| crystal | system | functional | r_Co–F (new bond in product 1) [Å] | Mayer bond order of the new Co-F bond in the first product | Hirshfeld charge q(Co) in the first product [e] | r(Si–C) for the bond formed in the second product [Å] | second-product Mayer bond order for the newly created Si–C bond | Hirshfeld net atomic charge on the silicon atom at the site of reaction in the second product [e] |
|---|---|---|---|---|---|---|---|---|
| gas-phase reaction CoCp2 + SiF(OSiH3)3 → CoCpF + Si(OSiH3)3(cyclo[CHCHCHCHCH]) | second reactant: a molecular model of a fluoride; surface modeled: silica | ωB97X-D3(BJ) | 1.79 | 0.82 | 0.40 | 1.87 | 0.98 | 0.56 |